DFT results

r2SCAN gives an O atom (bonded to 4 In; 2.93 Å from the defect) at an O vacancy holding one H (charge +1; as H on metal; the missing O was bonded to 2 In and 1 Ga; nearest metals Ga at 1.9 Å, In at 2.1 Å, In at 2.7 Å, In at 3.3 Å and In at 3.5 Å) in amorphous ternary oxide containing indium and gallium in a mole ratio of 2 to 1 (remark: such values missed their lab check; a learned potential made the glass) a quadrupole coupling C_Q of ¹⁷O of 1.94 MHz and a field-gradient asymmetry η of 0.57.

LAK on r²SCAN geometries gives an O atom (bonded to 2 In, 1 Ga and 1 Zn at 1.83 to 2.29 Å) in amorphous InGaZnO_x (In/Ga/Zn molar ratio 1/1/2) (quenched sample no. 8, free of defects) (remark: such values missed their lab check; a learned potential made the glass) a quadrupole coupling C_Q of ¹⁷O of 2.33 MHz.

LAK on r²SCAN geometries gives an O atom (bonded to 1 In and 3 Zn; 2.82 Å from the defect) at an O vacancy holding two H (charge 0; as two H on metals; the missing O was bonded to 4 Zn; nearest metals Zn at 1.8 Å, Zn at 2.1 Å, Zn at 2.4 Å, Zn at 2.8 Å and Ga at 3.4 Å) in amorphous InGaZnO_x (In/Ga/Zn molar ratio 1/3/6) (remark: such values missed their lab check; a learned potential made the glass; the sign means little, as η is near 1) a quadrupole coupling C_Q of ¹⁷O of -1.25 MHz.

LAK on r²SCAN geometries predicts that an O atom (bonded to 1 In and 2 Ga at 1.89 to 2.04 Å) in amorphous InGaZnO_x (In/Ga/Zn molar ratio 1/4/1) (quenched sample no. 3, free of defects) (remark: such values missed their lab check; a learned potential made the glass) has a quadrupole coupling C_Q of ¹⁷O of 5.69 MHz.